DFT results

crystal; symmetry; case; functional; remark; mean electron effective mass [electron masses]
BaCaAsI; Pmm2; -; r2SCAN; -; 0.36
ordered Hf0.25Zr0.5Ti0.25S2; P-4m2; -; r2SCAN; -; 0.28
Ge2SSe; P21/c; -; r2SCAN+rVV10; -; 0.28
LiH2OCl; Cmcm; with the lattice vectors of LiH2OBr; PBEsol+D3; -; 0.47
Pb2SnTiO6; P4mm; -; PBEsol; -; 0.49
cubic perovskite calcium titanate; -; -; PBEsol+U; -; 0.59
brannerite-type CuV2O6; C2/m; -; LAK; "not the ground state; doubtful"; 2.52
ordered Mg0.5Zn0.5SiO3; Cm; -; optB88-vdW; -; 0.39